Q: What does r²SCAN+rVV10 with HSE06 band edges give for a bilayer with PbI2 on top of BiOBr?
A: The conduction band step from BiOBr to PbI2 is 0.601 eV.

Q: What does r²SCAN+rVV10 give for trigonal HfS2 (0001)/InSe (0001) [P63/mmc]?
A: The work of separation is 0.239 J m⁻², the minimum interfacial distance is 3.48 Å and the interface dipole (ID) is 0.0905 eV.

Q: What does r²SCAN+rVV10 give for tetragonal ZnSnP2 (100)/tetragonal Sr4As2O (001)?
A: The work of separation is 0.719 J m⁻², the minimum interfacial distance is 2.26 Å and the interface dipole (ID) is 1.92 eV.

Task: estimate the HSE06 with spin–orbit coupling result for Al0.25Ga0.75As/GaAs0.625Sb0.375 (substrate: GaAs(001)).
Answer: conduction band step from Al0.25Ga0.75As to GaAs0.625Sb0.375 -0.0716 eV, valence band step from GaAs0.625Sb0.375 to Al0.25Ga0.75As -0.693 eV, calculated bandgap of Al0.25Ga0.75As 1.62 eV and calculated bandgap of GaAs0.625Sb0.375 0.859 eV

Q: What does r²SCAN+rVV10 with HSE06 band edges give for a hexagonal CuAlO2 (10-10)/hexagonal WS2 (0001) stack?
A: The valence band step from WS2 to CuAlO2 is -1.04 eV and the conduction band step from WS2 to CuAlO2 is 0.954 eV.

Q: What does r²SCAN+rVV10 give for V(110) on HfO2(110) (polar orthorhombic hafnia structure) (remark: this method failed a lab check: a work of adhesion's change between two substrates)?
A: The work of separation is 2.50 J m⁻², the adhesion work (no more than twice the surface energy of the metal) is 2.50 J m⁻² and the Young contact angle θ_Y is 98.4 deg.

Q: What does r²SCAN+rVV10 give for cubic KBr (100)/γ-AgI (100)?
A: The work of separation is 0.239 J m⁻², the minimum interfacial distance is 2.82 Å and the interface dipole (ID) is -1.31 eV.

Task: estimate the r²SCAN+rVV10 with HSE06 band edges result for R3m MoS2(0001) on R-3m RbYS2(0001).
Answer: valence band step from RbYS2 to MoS2 -0.574 eV and conduction band step from RbYS2 to MoS2 -2.38 eV

Task: estimate the r²SCAN+rVV10 result for rhombohedral Ni3C (10-14)/cubic AlSb (100) (remark: this method failed a lab check: work of separation).
Answer: work of separation 3.58 J m⁻²

Task: estimate the HSE06 with spin–orbit coupling result for In0.8125Ga0.1875As/InP (substrate: InP(001)).
Answer: conduction band step from In0.8125Ga0.1875As to InP 0.429 eV, valence band step from InP to In0.8125Ga0.1875As 0.534 eV, calculated bandgap of In0.8125Ga0.1875As 0.421 eV and calculated bandgap of InP 1.38 eV

Q: What does r²SCAN give for Y3Pt on amorphous HfO2 (remark: a learned potential made the glass)?
A: The vacuum work function of the electrode cleaved from the insulator is 3.04 eV.

Q: What does r²SCAN with HSE06 band edges give for ScSi on BP(001) (remark: this method failed a lab check: a barrier's change between two contacts on one III–V crystal; this method failed a lab check: a barrier's change between two nitrides or other such compounds on Si or Ge)?
A: The electron injection barrier is 0.725 eV and the hole injection barrier is 1.22 eV.

Q: What does r²SCAN+rVV10 give for the Nb2O5 (110)–Pt (001) interface?
A: The interfacial distance is 2.10 Å.

Q: What does r²SCAN give for Zr2WRe3 [P63/mmc, hexagonal]?
A: The calculated density is 14.47 g/cm3, the energy above the lowest-energy combination of other phases is 9 meV per atom, the energy of cohesion is 7.34 eV/atom and the total density of states (TDOS) at E_F is 0.87 per eV per atom.

Task: estimate the HSE06 with r²SCAN's spin-orbit shift result for a bilayer with PtSeTe on top of PtSSe.
Answer: calculated bandgap of PtSSe 2.11 eV and calculated bandgap of PtSeTe 1.13 eV

Task: estimate the r²SCAN+rVV10 result for Pt(001) on In2O3(110) (bixbyite structure).
Answer: interfacial distance 2.04 Å

Task: estimate the r²SCAN+rVV10 result for the Y2Si2O7 (110)–TiN (001) interface (remark: this method failed a lab check: a work of adhesion's change between two substrates).
Answer: work of separation 1.15 J m⁻², adhesion work (no more than twice the surface energy of the metal) 1.15 J m⁻² and Young contact angle θ_Y 111 deg

Q: What does r²SCAN+rVV10 give for bcc Cr (100)/cubic TiN (100)?
A: The work of separation is 3.90 J m⁻², the minimum interfacial distance is 1.96 Å and the contact potential V_c is 1.03 eV.

Q: What does r²SCAN with HSE06 band edges give for Ir on an InGaAs2 (110) substrate (remark: this method failed a lab check: a barrier's change between two contacts on one III–V crystal; this method failed a lab check: a barrier's change between two nitrides or other such compounds on Si or Ge)?
A: The electron injection barrier is -0.197 eV and the hole injection barrier is 0.716 eV.

Q: What does r²SCAN+rVV10 give for cubic TiC (100)/marcasite-type NiSb2 (101)?
A: The work of separation is 0.928 J m⁻², the minimum interfacial distance is 1.96 Å and the contact potential V_c is -0.219 eV.

Task: estimate the r²SCAN result for Li4Re2O9 [P-3c1, trigonal].
Answer: net magnetization 0.00 μB per atom

Q: What does r²SCAN+rVV10 with HSE06 band edges give for hexagonal Ta5N6 (0001) on rosiaite-type PbSb2O6 (11-20), coincidence cell 3 (remark: this method failed a lab check: a barrier's change between two metals on one substrate)?
A: The electron injection barrier is 1.69 eV and the hole injection barrier is 1.52 eV.

Task: estimate the r²SCAN+rVV10 result for vacancy-ordered double perovskite Cs2ZrCl6 (100)/4H SiC (11-20).
Answer: work of separation 0.306 J m⁻², minimum interfacial distance 2.30 Å and interface dipole (ID) -2.44 eV

Q: What does HSE06 with spin–orbit coupling give for In0.6875Ga0.3125As0.5625P0.4375/In0.3125Ga0.6875As0.8125P0.1875 (substrate: InP(001))?
A: The conduction band step from In0.6875Ga0.3125As0.5625P0.4375 to In0.3125Ga0.6875As0.8125P0.1875 is 0.0131 eV, the valence band step from In0.3125Ga0.6875As0.8125P0.1875 to In0.6875Ga0.3125As0.5625P0.4375 is -0.180 eV, the calculated bandgap of In0.6875Ga0.3125As0.5625P0.4375 is 0.884 eV and the calculated bandgap of In0.3125Ga0.6875As0.8125P0.1875 is 0.717 eV.

Task: estimate the r²SCAN+rVV10 result for orthorhombic Ca2SnO4 (010)/orthorhombic LaGaO3 (110).
Answer: work of separation 1.79 J m⁻², minimum interfacial distance 1.95 Å and interface dipole (ID) -1.34 eV

Task: estimate the r²SCAN result for SiO2 [I-43m].
Answer: bulk modulus 20 GPa
Measurements on SiO2 (amorphous, fused quartz) find a bulk modulus of 36.4 GPa (ultrasonic).

Task: estimate the r²SCAN+rVV10 result for cubic NaBr (100)/orthorhombic PdP2O6 (010).
Answer: minimum interfacial distance 2.31 Å

Task: estimate the r²SCAN+rVV10 with HSE06 band edges result for Pm-3m TiRu(110) on P63/mmc LiO(11-20) (remark: this method failed a lab check: a barrier's change between two metals on one substrate).
Answer: electron injection barrier 1.32 eV and hole injection barrier 3.04 eV

Task: estimate the r²SCAN+rVV10 with HSE06 band edges result for a cubic ZnS (110)/cubic MgSe (100) stack, coincidence cell 2.
Answer: valence band step from MgSe to ZnS -0.456 eV and conduction band step from MgSe to ZnS 0.411 eV

Q: What does r²SCAN+rVV10 with HSE06 band edges give for a hexagonal GaS (0001)/hexagonal MoS2 (0001) stack, coincidence cell 2?
A: The valence band step from MoS2 to GaS is -0.398 eV and the conduction band step from MoS2 to GaS is 0.433 eV.

Q: What does r²SCAN+rVV10 give for B1 KI (110)/cubic Cs2PtCl6 (110), coincidence cell 2?
A: The work of separation is 0.337 J m⁻², the minimum interfacial distance is 3.37 Å and the interface dipole (ID) is 0.0860 eV.

Task: estimate the GGA-PBEsol result for Ca4Pb3Sn [P4/mmm].
Answer: calculated E_g 0.00 eV